DFT results

Task: estimate the HSE06 result for monoclinic Sn3Ge3Se3STe2 in No. 8 (remark: doubtful: it includes the strain energy of another functional's geometry).
Answer: excess enthalpy over a mechanical mixture of Cm Sn3Ge3Se4Te2 and Cm Sn3Ge3S4Te2 -3.589 meV per atom

Task: estimate the HSE06 result for the (11-20) surface of Ti3CrN4 in R-3m (5.9 Å film) (remark: doubtful: the result may have an error that comes from the set-up or the analysis).
Answer: maximum local spin moment 2.628 μ_B

Q: What does PET-OMat-S+D3(BJ) (machine-learned potential) give for a sheet of Bi2Sb4SeTe8 in Cm (1 layer)?
A: The cleavage energy is 0.38 J/m².

Task: estimate the PBEsol result for neutral Al on the Y site (Al_Y) in hexagonal Y3CoAlS7 in No. 173 (24-atom cell, μ_i = μ_i(pure element)).
Answer: formation energy 3.77 eV